Calculated properties

PBE run on Fe2Pt3Ni (P2/m), [001], [010] shear strain component = +1.5% finished: near-Fermi-level density of states (DOS, window half-width ≈ 0.2 eV) = 0.959 states/eV per atom, degree of spin polarisation around EF = -55.25 %, maximum site-projected spin moment = 2.998 Bohr magnetons, E_strain = 0.697 meV per atom, shear stress τ = 1.068 GPa
r²SCAN run on YAl3B2N6 (P3m1) finished: cell volume per atom = 11 Å³ per atom